- c-Si (110) surface, H-terminated 7.7 Å slab: rSCAN electron affinity (EA) 3.51 eV
- ordered AlP₀.₂As₀.₈ (100) surface (space group Imm2), 8.0-Å-thick slab: DFT-r2SCAN electron affinity (EA) 4.16 eV
- Pb₃SSeTe (112̄0) surface (space group P3m1), 8.7-Å-thick slab: DFT-r2SCAN electron affinity (EA) 3.52 eV
- trigonal Te (0001) surface (space group P3₁21), 6.0-Å-thick slab: PBE+SOC electron affinity (EA) 5.44 eV; vs observed: Te (P3121): electron affinity = 4.6 eV
- In2AlAsSb2 (space group P3m1), (11-20) surface, 4.5 Å film: DFT-PBE electron affinity (EA) 3.70 eV
- cubic AlAs (110) surface, 4.1-Å-thick slab: HSE06@PBE electron affinity (EA) 3.41 eV; vs observed: AlAs (zincblende, F-43m): electron affinity = 3.5 eV (298 K)
- Sn2S3Se (space group Pm), sheet, 2 layers: DFT (LDA) electron affinity (EA) 5.75 eV
- YCrO3 (space group Pnma), (001) surface, 5.2 Å film: DFT (LDA) (remark: not the ground state) electron affinity (EA) 3.93 eV
- In₂GaAs₃ (100) surface (space group Imm2), 6.3-Å-thick slab: AM05 electron affinity (EA) 4.40 eV
- SnZnSe₂ (space group R3m), free-standing 2D crystal, layer count 3: DFT (LDA) (remark: doubtful) electron affinity (EA) 4.33 eV
- ordered Mg₀.₈Zn₀.₂O (110) surface (space group I4/m), 9.4-Å-thick slab: DFT-PBEsol electron affinity (EA) 2.39 eV
- ZrOS (space group P213), (001) surface, 8.6 Å film: DFT (LDA) electron affinity (EA) 3.23 eV